First-principles data

a-SiBCN containing 8 at.% H (Si₂₈B₂₄N₅₄C₈H₁₀ cell), reaction Si-C + HBr → Si-Br + H-C of one molecule with one Si-C bond, for one 1.93 Å Si–C bond selected for low transition-state energy, attacked Si coordinated by 3 N and 1 C, leaving C by 2 B and 2 Si, at 95°, 112° and 129° to the breaking bond | rev-vdW-DF2 on r²SCAN+rVV10 geometries (remark: the same calculation in r2SCAN+rVV10 missed its lab check on reaction energies; the glass is a bond-switching model; this glass's gap and easiest reactions may be those of defects) | net reaction energy E_rxn (reference: molecule in vacuum and empty glass matrix, negative values favorable): -0.03 eV